First-principles data

formula, symmetry, system, theory, remark, result
antipolar orthorhombic (Pbca) HfO2, -, "clamped to the polar phase's (101) plane at -2% biaxial strain, in its own lowest orientation", r2SCAN+rVV10, -, effective coordination number of Hf 6.8; mean bond length of Hf 2.121 Å; effective coordination number of O 3.4; mean bond length of O 2.119 Å
2H-WSe2, -, Cr interstitial defect (Cr_i), DD-RSH-CAM, -, "distance from the Cr atom to its nearest neighbour, Se (charge +2) 2.55 Å; distance from the Cr atom to its nearest neighbour, Se (charge +1) 2.60 Å; distance from the Cr atom to its nearest neighbour, Se (charge 0) 2.59 Å"
an antiparallel bilayer of SnSe2 sliding from AbC AcB to AbC BaC stacking, -, "under a vertical pressure of 4 GPa, sites lettered from the bottom, anions in capitals", rev-vdW-DF2, not checked against measurements, lattice constant (fixed at the lone layer's) 3.838 Å; change in the electrostatic potential step (vacuum above minus below) -111.2 mV; switchable 2D polarization (half the magnitude of the change in the vertical dipole per area) 0.492 pC/m; 2D elastic constant C11 of one layer 62.0 N/m; 2D elastic constant C12 of one layer 14.7 N/m
InAs (F-43m) with Sn on 3.12% of the In sites (5.6×10²⁰ cm⁻³), -, "periodic array of neutral dopants, at the undoped r2SCAN+rVV10 lattice, no spin-orbit coupling", TASK on r2SCAN geometries, the same calculation in HSE06 missed its lab check; the Fermi level is uncertain; the sampled k-points may miss some valleys, Fermi level above the valence band edge 1.817 eV; rise of the absorption edge 1.288 eV
gas-phase reaction SnMe3(iBu) → SnMe3 + iBu, -, -, PBE0-D3(BJ), -, bond dissociation enthalpy at 298 K 268.8 kJ/mol; reaction entropy at 298 K and 1 bar 186 J/(mol K)
AlHF(ads) on IrAl(110) with Al/Ir termination, -, -, r2SCAN+rVV10//rev-vdW-DF2, the same calculation in rev-vdW-DF2 missed its lab check; a bond is so stretched that an adsorbate may be little more than its pieces, formation energy (against Al(s) and HF(g)) -3.96 eV
low-density a-InGaZnO4 (ρ = 5.53 g/cm³), -, "O atom (bonded to 2 In and 1 Zn; 2.78 Å from the defect) at interstitial H (charge -1; as H on metal; nearest metals In at 2.0 Å, In at 2.0 Å, Zn at 2.4 Å, Zn at 2.9 Å and In at 3.1 Å)", HSE06 on r2SCAN geometries, such values missed their lab check; a learned potential made the glass; usually not the lowest form at this charge, quadrupole coupling C_Q of ¹⁷O 5.81 MHz
elementary step CHNH* + * → CNH* + H* on Mo(110), -, -, harmonic transition-state theory on r2SCAN+rVV10//rev-vdW-DF2, the same calculation in rev-vdW-DF2 missed its lab check on barriers, "log10 of the forward rate constant in s⁻¹ (200 °C) 2.2; log10 of the forward rate constant in s⁻¹ (300 °C) 4.2; log10 of the forward rate constant in s⁻¹ (400 °C) 5.6; log10 of the backward rate constant in s⁻¹ (300 °C, per site at unit coverages) 2.3"
WSi2, I4/mmm, "C11b crystal, (110)[1-11] shear loading, hydrostatic confining pressure held at 4 GPa, other stresses relaxed, stress and strain exclude the hydrostatic preload", r²SCAN, -, strain normal to the plane (at 21% shear strain) 3.0 %; strain normal to the plane (at 24.5% shear strain) 3.8 %; strain normal to the plane (at 28% shear strain) 4.7 %
O vacancy capturing one H in amorphous In-Zn-O (In:Zn = 5:1), -, site average, DD-PBE0, a learned potential made the glass; not checked against measurements; in r2SCAN it would probably ionise first at some sites, "lowest single-hop barrier (charge +1, from H on metal to a hydroxyl) 1.16 eV"
Hf(OH)2⁺ formation from gaseous HfCl(OH)2⁺ by neutral loss of Cl, -, -, ωB97M-V//ωB97X-D3(BJ), not checked against measurements, dissociation energy at 0 K 4.83 eV
"wz-AlN:Ca,Zr with 16.7% Ca and 16.7% Zr as percentages of all cation sites", -, "(0001) thin film under -3% biaxial strain, one quasirandom Al32Ca8Zr8N48 supercell", r2SCAN+rVV10, -, effective coordination number of N 3.5; mean bond length of N 1.928 Å
amorphous InGaZnO_x (In/Ga/Zn molar ratio 2/3/1), -, "In atom (bonded to 6 O; 2.60 Å from the defect) at interstitial H (charge -1; as a hydroxyl; nearest metals Ga at 2.4 Å, In at 2.6 Å, Ga at 2.6 Å, In at 3.0 Å and Zn at 3.1 Å)", r²SCAN, "such values missed their lab check, which had only other elements; a learned potential made the glass; metals trap two of the electrons, and in HSE06 such forms are almost never as stable as charge +1; the sign means little, as η is near 1", quadrupole coupling C_Q of ¹¹⁵In -109 MHz; field-gradient asymmetry η 0.97
otherwise H-covered Ge(110), -, "band of the umbrella of GeH3 bonded to Ge (one mode per cell) at the reacting site after the step GeH4(g) → GeH3* + H* (at two bonded surface atoms (bare Ge and bare Ge)), 1.4 nm² cell", GGA-PBEsol, not checked against measurements; the product may have lower forms, "infrared intensity (per cell, field normal to the surface) 69 km/mol"
"(2×1)-reconstructed Si(100) surface with one Cl per dimer atom, of which 3.4 per nm² are then replaced with F", -, "recoil ejection of F from the surface, T = 0 K, cell area A = 1.18 nm², outward recoil ⊥ surface, F bound to 1 surface Si, height −0.42 Å relative to the topmost atom", r²SCAN, on a coarse k-mesh that may miss the band edges, calculated band gap of the slab (before the kick) 1.49 eV
MoOCl2 adsorbed on Si-terminated tetragonal MoSi2(112), -, -, optB88-vdW//rev-vdW-DF2, "the same calculation in rev-vdW-DF2 missed its lab check on binding energies; some starts fell apart, so it may be short-lived", harmonic free energy of adsorption at 10 Pa (200 °C) -2.48 eV; harmonic free energy of adsorption at 10 Pa (300 °C) -2.18 eV; harmonic free energy of adsorption at 10 Pa (400 °C) -1.88 eV
bixbyite In2O3, Ia-3, "Si on In's site next to interstitial O, charge +1, on the In site with 6 O at 2.13 to 2.23 Å, atom: In with 6 O at 2.11 to 2.51 Å, 3.2 Å from the defect", PBEsol ΔSCF on r2SCAN geometries, "such values missed their lab check, which had only other elements", core-level In 3d binding-energy shift (relative to the same site in the perfect crystal) 0.45 eV; core-level In 3d binding-energy shift (relative to the mean over In's sites in the perfect crystal) 0.46 eV
amorphous organosilicate dielectric (SiCOH) averaging 0.33 methyl groups per silicon atom (simulated as Si30C10O55H30), -, "one Kr atom, at the bottleneck in one periodic cell, closest contact 2.66 Å between Kr of the gas and H of the glass, opening centred 1.07 Å from the nearest atom of the undisturbed structure", PBE0-D3(BJ) on r2SCAN+rVV10 geometries, not checked against measurements; the glass is a bond-switching model, "barrier to permeation (highest point of the easiest path through the glass, relative to the free gas) 0.55 eV; barrier to diffusion (highest point of the easiest path through the glass, relative to the lowest site) 0.78 eV"
am-SiO2 with a surface OH concentration of 4.1 per nm², -, "O atom (in a molecule with no bond to the surface; bonded to C; one of 3 alike) of intact adsorbed tricarbonyl(1,3-cyclohexadiene)ruthenium, surface coverage 0.69 nm⁻²", PBEsol ΔSCF on r2SCAN+rVV10 geometries, "not checked against measurements; one small patch, and a learned potential made the glass; the surface is metastable, as it has a lower form", core-level O 1s binding-energy shift (relative to O bonded to C in gaseous Ru(chd)(CO)3) -0.51 eV
pristine Co(0001), -, "reaction Ru(tmm)(CO)3 → Ru(tmm)(CO)2* + CO* (Ru(tmm)(CO)3 = tricarbonyl(trimethylenemethane)ruthenium) at a full inhibitor layer of 3-hexyne (bound by hexyne → C6H9* + ½ H2; 3.4 per nm²), 1.47 nm² periodic slab model", rev-vdW-DF2//r2SCAN+rVV10, not checked against measurements, reaction energy (from the separated reactants to the adsorbed products) -0.20 eV
amorphous In-Zn-O with In:Zn = 1:3, -, "Zn atom (neighbours O at 2.01, 2.02, 2.02 and 2.11 Å; H at 1.80 Å; nearest metal Zn at 2.77 Å; 1.8 Å from the defect) at interstitial H (charge 0; as H on metal; nearest metals Zn at 1.8 Å, Zn at 1.8 Å, Zn at 2.4 Å, Zn at 3.0 Å and Zn at 3.1 Å)", HSE06 on r2SCAN geometries, a learned potential made the glass; the structure isn't a minimum in HSE06; this form is never the stable one in HSE06, net s spin on the atom (in its PAW sphere) -0.003 electrons; net p spin on the atom (in its PAW sphere) 0.016 electrons; net d spin on the atom (in its PAW sphere) 0.038 electrons
vacant O site near the boundary between non-crystalline Al2O3 and non-crystalline InGaZn4O7, -, "depth in a-InGaZn4O7 = 0.2 Å, relative to interface 2", HSE, one site in one model; shallow levels aren't counted; a lower structure may be missing, stable charge with the Fermi level at the VBM of amorphous InGaZn4O7 2 e; stable charge with the Fermi level at the CBM of amorphous InGaZn4O7 0.00 e
wurtzite AlN doped with 16.7% Gd on the cation sites, -, "film orientation (0001), biaxial strain +1%, one Al40Gd8N48 SQS, switching path: uniform, via layered hexagonal", HSE06 on r2SCAN+rVV10 geometries, 4f levels left out, calculated band gap (at the transition state) 3.0 eV
intermediate in the gas-phase ligand-exchange reaction TaF5 + BH3 → TaHF4 + BH2F, -, "singlet, with both the reactant and the product bonds", ωB97X-D3(BJ), -, B-F distance (bond that the reaction forms) 1.56 Å; B-F Mayer bond order (bond that the reaction forms) 0.57
aqueous reaction in which F⁻ breaks the Ge-Ge bond of the Ge model cluster GeH(GeH3)(OH)-GeH3, -, "3 extra explicit H2O, [etchant] = 1 M, direct route, no adduct", B3LYP-D4/C-PCM, this method missed its lab check; ωB97M-V's barriers for Ge and SiGe are far above those from measured etch rates, Gibbs energy rise at 25 °C (between the two points that set ωB97M-V's barrier) 129.9 kJ/mol
fragmentation pathway [GeH2FCl]⁺ → GeH2F + [Cl]⁺ (gas phase), -, -, ωB97M-V//ωB97X-D3(BJ), not checked against measurements, dissociation energy at 0 K 5.70 eV
wurtzite ZnO, P63mc, "Cu on Zn's site next to a vacancy of Zn, charge -1, spin 1, about Cs symmetry, nucleus: Cu with 4 O at 1.82 to 1.93 Å, part of the defect and with the most spin", r2SCAN on HSE06 geometries, "transition-metal guests' couplings missed their lab check; the orbital term is left out, and may be large", axial ⁶³Cu hyperfine coupling b (A∥ = a + 2b) 7.22 MHz
8-formula-unit SrTiO3 perovskite supercell with 4 Ba substituted for Sr, -, "one quasi-random cell, (001) film at -1% biaxial strain, space group P42mc, pseudocubic axes a ≤ b", LDA, "the same calculation in r2SCAN+rVV10 missed its lab check; for one orientation of the dopants; the cell is polar, so this may be a frozen ferroelectric's response; r2SCAN+rVV10 missed a lab check of how strain shifts anatase's soft mode; omits the quantum motion that keeps real SrTiO3 non-polar", soft-mode frequency along a 100 cm-1; soft-mode frequency along b 100 cm-1; soft-mode frequency along c 106 cm-1; soft-mode share of the ionic permittivity along a 0.38; soft-mode share of the ionic permittivity along b 0.38; soft-mode share of the ionic permittivity along c 0.12
electron-impact ion-pair formation from gas-phase SiH2FCl giving SiH2F⁺ and Cl⁻, -, -, CCSD(T)//ωB97X-D3(BJ), not checked against measurements, thermochemical threshold energy at 0 K 9.41 eV
an O vacancy near the interface of Al2O3 on GaN(0001), -, "2.7 Å into the amorphous Al2O3 from interface 1, the Ga face, (0001), of GaN against Al2O3, total charge 0, reaction: the O vacancy + H2 → 2 H on its cations", RPBE + transition-state theory with a kT/h prefactor, one path at one site in one model; not checked against measurements, log10 of the zero-point-corrected reverse rate per second (at 125 °C) -9.5; log10 of the zero-point-corrected reverse rate per second (at 400 °C) -0.1
gas-phase reaction GeF3Cl → GeF3 + Cl, -, -, PBE0-D3(BJ), -, bond dissociation enthalpy at 298 K 384.6 kJ/mol; reaction entropy at 298 K and 1 bar 139 J/(mol K)
W(110) under 3% of biaxial tension, -, -, r2SCAN+rVV10, -, work function 4.8 eV